DFT results

Crystal & Case & Functional & Remark & Result \\
\hline
interstitial F in amorphous In-Ga oxide (In:Ga = 2:1) & at a site where it rests at charge -1 as a fluoride ion, with F bonded to In at 2.12 Å, In at 2.29 Å, In at 2.38 Å, Fermi level at the conduction band minimum, against ½F2 & HSE06 & a learned potential made the glass; not checked against measurements; one site in one model & defect formation energy, q = -1 -2.77 eV \\
Al(CH3)2Cp adsorbed on Al-terminated θ-CuAl2(001) & - & r2SCAN+rVV10//rev-vdW-DF2 & the same calculation in rev-vdW-DF2 missed its lab check & formation energy (against Al(CH3)2Cp(g)) -1.21 eV; energy of formation from Al(s), CH$_4$(g) and H$_2$(g) 6.67 eV \\
oxygen interstitial defect in amorphous In-Ga-Zn oxide of metal composition In:Ga:Zn = 1:1:2 & at a site where it rests at charge 0 as a peroxide ion, with O bonded to Zn at 1.98 Å, In at 2.30 Å, In at 2.33 Å, and O bonded to Zn at 2.05 Å, Zn at 2.30 Å, Fermi level at the conduction band minimum, against ½O2 & HSE06 & a learned potential made the glass; not checked against measurements, and a related check on crystals missed; one site in one model & defect formation energy, q = 0 0.97 eV; defect formation energy, q = -2 -1.70 eV \\
O-vacancy defect near the interface of an amorphous SiO$_2$ film on amorphous InGaZnO$_4$ & 1.5 Å into the amorphous SiO2 from interface 2, at a site bonded to 2 Si, Fermi level at the VBM of amorphous InGaZnO4, against O2 molecules & HISS & one site in one model; includes a wider rearrangement of the stack; the carrier is trapped on other atoms nearby; a lower state of another sort isn't counted; not converged with the cell's size; not checked against measurements & formation energy (q = 0) 5.05 eV \\
(O$_2$)_i in amorphous In–Ga–Zn–O (In:Ga:Zn = 10:1:1) & at a site beside a void where it rests at charge 0 as a triplet O2 molecule, with O bonded to Zn at 2.32 Å, and O bonded to no metal, Fermi level at the conduction band minimum, against O2 gas & r²SCAN & a learned potential made the glass; not checked against measurements, and a related check on crystals missed; without dispersion; one site in one model & defect formation energy, q = 0 0.16 eV; defect formation energy, q = -1 -0.04 eV \\
SiH$_2$OCH(CH$_3$)$_2$* on Si-terminated TiSi$_2$(021) (C49 phase, cell with a < c < b) & - & r2SCAN+rVV10//rev-vdW-DF2 & the same calculation in rev-vdW-DF2 missed its lab check & formation energy (gas-phase reference states: CH$_4$, H$_2$O, SiH$_4$, H$_2$) 0.43 eV \\
substitutional nitrogen impurity (N_O) in amorphous In-Ga-Zn-O of composition In:Ga:Zn = 5:1:3 & at an O site originally bonded to Ga at 1.92 Å, Zn at 2.14 Å, In at 2.26 Å, In at 2.28 Å, Fermi level at the conduction band minimum, against ½N2 and ½O2 & DD-PBE0 & a learned potential made the glass; not checked against measurements, and a related check on crystals missed; one site in one model & defect formation energy, q = +1 5.27 eV; defect formation energy, q = -1 3.40 eV \\
interstitial-type Si defect near the boundary of a SiO$_2$ layer on Si$_3$N$_4$ & 6.6 Å into the amorphous Si3N4 from interface 2, bonded to 4 N at charge +4, bonded to 1 H + 2 N + 1 Si at charge -2, Fermi level at the VBM of amorphous Si3N4, against Si & HSE06 & one site in one model; the defect moves or rebonds away from this site; not converged with the cell's size; not checked against measurements & formation energy (q = +3) -4.23 eV; formation energy (q = +2) -3.64 eV \\
V_Si near the HfO$_2$/Si(001) interface & 4.6 Å into the Si from interface 1, the upper (001) face of Si against HfO2, at a site bonded to 4 Si, Fermi level at the VBM of Si, against Si & r²SCAN & one site in one model; the defect moves or rebonds away from this site; not converged with the cell's size; not checked against measurements & formation energy (q = -1) 3.00 eV \\
BHOC(CH$_3$)(CHC(CH$_3$)(O)) adsorbed on the Ir (111) facet & - & RPBE//rev-vdW-DF2 & the same calculation in rev-vdW-DF2 missed its lab check; some starts fell apart, so it may be short-lived & formation energy (gas-phase reference states: BH$_3$, H$_2$O, CH$_4$, H$_2$) 4.80 eV \\
cyclo[CH(O)CHCHCHCHCH]* on Rh(211) & - & RPBE//rev-vdW-DF2 & the same calculation in rev-vdW-DF2 missed its lab check & energy of formation from H$_2$O(g), CH$_4$(g) and H$_2$(g) 7.64 eV \\
CHOH adsorbed on W(110) & - & RPBE//rev-vdW-DF2 & the same calculation in rev-vdW-DF2 missed its lab check; some starts fell apart, so it may be short-lived & energy of formation from CH$_4$(g), H$_2$O(g) and H$_2$(g) 1.57 eV \\
interstitial F in amorphous In-Ga oxide (In:Ga = 3:1) & at a site where it rests at charge -1 as a fluoride ion, with F bonded to Ga at 2.02 Å, In at 2.40 Å, In at 2.43 Å, Fermi level at the conduction band minimum, against ½F2 & HSE06 (relaxed in HSE06) & a learned potential made the glass; not checked against measurements; one site in one model & defect formation energy, q = -1 -2.47 eV \\
(O$_2$)_i in amorphous In–Ga–Zn–O (In:Ga:Zn = 2:1:2) & at a site beside a void where it rests at charge 0 as a triplet O2 molecule, with O bonded to no metal, and O bonded to Zn at 2.32 Å, Fermi level at the conduction band minimum, against O2 gas & r²SCAN & a learned potential made the glass; not checked against measurements, and a related check on crystals missed; without dispersion; one site in one model & defect formation energy, q = 0 0.90 eV; defect formation energy, q = -2 0.04 eV \\
SiCl$_2$CH$_2$CHCH$_2$ adsorbed on RhSi(011) (MnP type, b < a < c setting) with Si termination & - & optB88-vdW//rev-vdW-DF2 & the same calculation in rev-vdW-DF2 missed its lab check; some starts fell apart, so it may be short-lived & formation energy (gas-phase reference states: CH$_4$, SiH$_4$, HCl, H$_2$) -0.62 eV \\
interstitial oxygen in amorphous indium gallium oxide (In:Ga = 1:2) & at a site where it rests at charge 0 as a peroxide ion, with O bonded to Ga at 2.01 Å, Ga at 2.10 Å, In at 2.45 Å, and O bonded to Ga at 1.94 Å, In at 2.33 Å, Fermi level at the conduction band minimum, against ½O2 & HISS & a learned potential made the glass; not checked against measurements, and a related check on crystals missed; a single hole may be bound too weakly; one site in one model & defect formation energy, q = -1 -0.21 eV \\